HSE06 on r²SCAN+rVV10 geometries gives Hf-substituted rutile TiO$_2$ (1 Hf_Ti per 8-f.u. cell) ((110) epitaxial film at a biaxial misfit strain of 0%, C2/m phase) (remark: not checked against measurements; for one orientation of the dopants) a calculated electronic band gap of 3.5 eV.
r²SCAN predicts that an O atom (bonded to 1 In and 2 Ga; 3.56 Å from the defect) at an O vacancy (charge +2; the missing O was bonded to 2 In and 1 Ga; nearest metals In at 2.1 Å, In at 2.7 Å, Ga at 3.0 Å, Ga at 3.1 Å and Ga at 3.2 Å) in amorphous In-Ga-O with In:Ga = 1:1 (remark: not checked against measurements; a learned potential made the glass; includes a lasting rearrangement of the glass; without the cell's charged background, about 0.2 eV higher per unit of positive charge; with the core hole its sign may differ) has an initial-state ΔBE(O 1s) vs. the O mean in the defect-free film of -0.26 eV and an initial-state chemical shift of the O 1s XPS binding energy from the same atom's defect-free value of -0.11 eV.
ωB97M-V//r²SCAN+rVV10 predicts that the reaction F* + HfCl4 → Cl* + HfFCl3 on amorphous Si3N4 with 4.3 F and 4.3 NH per nm² (1.16 nm² cell) (remark: r2SCAN+rVV10 missed its lab check on barriers; its edge-sharing tetrahedra may be unusually reactive; one patch of a glass that a learned potential made; the slab has a lower form) has an activation energy E$_a$ referenced to the adsorbed state of 1.08 eV and a transition-state energy relative to the separated reactants of -0.01 eV.
r²SCAN + Boltzmann transport with a constant relaxation time predicts that CaAu$_4$Cd$_2$ (space group I4/mmm, #139) (crystal structure from r2SCAN) (remark: this method missed its lab check on Hall coefficients for a constant mean free path; a component's sign depends on the scattering that is assumed) has a weak-field ordinary Hall coefficient at 295 K with the magnetic field along the a axis of 2.09 ×10⁻¹⁰ m³/C, an ordinary weak-field Hall coefficient at 295 K with the field along the c axis (negative for electron-like carriers) of 4.28 ×10⁻¹⁰ m³/C and an orientationally averaged weak-field ordinary Hall coefficient at 295 K of 2.82 ×10⁻¹⁰ m³/C.
r²SCAN + T-matrix and Boltzmann transport predicts that Be on Ga's site in ZnInGaO4 (space group R3m) (ordered model, charge -1, no free-carrier scattering, 1e20 defects/cm³, 300 K, relaxation-time approximation) (remark: this method missed its lab check on dopants that give free carriers; the defect's scattering is probably a little low; the real, disordered material conducts heat much less well) has a frequency below which phonons carry 50% of the heat of 1.5 THz and a MFP below which phonons contribute 50% of the lattice thermal conductivity of 250 nm.
r²SCAN+rVV10 gives a coherently strained Ta film on a MoS$_2$ monolayer (remark: this method missed its lab check on wetting) a ΔE per atom for adding monolayer 1 from unstrained bulk metal (< 0 for wetting) of 1.94 eV, an incremental formation energy per atom of layer 2 vs. unstrained bulk metal of 0.01 eV, an incremental formation energy per atom of layer 3 vs. unstrained bulk metal of 0.16 eV, a Δγ for the first monolayer, bulk-metal reference of 3.56 J/m² and a cohesive energy per atom of the first monolayer on the substrate, including film–substrate bonding, vs. free atoms (positive = bound) of 6.37 eV.
r²SCAN gives the H–C complex (H$_{\mathrm{i}}$–C$_{\mathrm{Al}}$) in alpha-aluminium oxide (space group R$\bar{3}$c, #167) (charge state 0) a net Bader charge of one aluminum atom located 3.6 Å from the centre of the defect of 2.51 e.
rev-vdW-DF2 with HSE06 band edges predicts that Sb on Pb's site in tetragonal PbTiO3 (space group P4mm) (with the pure elements as reservoirs) (remark: not checked against measurements) has a defect formation energy at mid-gap of 0.24 eV and a q minimizing the formation energy E$_f$(q) at E$_F$ = E$_g$/2 above the VBM of 1 e.
optB88-vdW//rev-vdW-DF2 predicts that an adlayer of acac on Al/Ir-terminated IrAl(110) (1.02 nm² cell, acac: acetylacetonate) (remark: not checked against measurements; the surface itself rearranges) has a coverage-dependent average formation energy per adsorbate, θ = 2.9 nm⁻², relative to CH$_4$, H$_2$O and H$_2$ in the gas phase of 3.66 eV.
HSE06 on r²SCAN geometries predicts that an O atom (bonded to 4 Zn; 2.98 Å from the defect) at interstitial H (charge +1; as a hydroxyl; nearest metals Zn at 2.4 Å, Zn at 2.4 Å, Zn at 2.5 Å, Zn at 2.7 Å and Zn at 2.8 Å) in amorphous In-Ga-Zn oxide (In:Ga:Zn = 1:1:4) (remark: such values missed their lab check; a learned potential made the glass) has a ¹⁷O NMR quadrupolar coupling parameter C_Q of 1.71 MHz.
CCSD(T)//ωB97X-D3(BJ) predicts that the gas-phase DEA reaction SiHFI$_2$ + e⁻ → SiHI$_2$ + F⁻ (remark: not checked against measurements) has a thermochemical threshold E$_{th}$(0 K) of 2.99 eV.
HISS gives C in an interstitial position in m-hafnium dioxide (overall spin moment 0 μB when the defect charge is 0, 1 μB when it is -1, metastable arrangement when it is -1) (remark: a lower electronic state was found; one charge is never the lowest (negative U); the host also self-traps holes; such values missed their lab check) a classical (Franck-Condon) emission energy for radiative hole capture at charge -1 of 2.99 eV.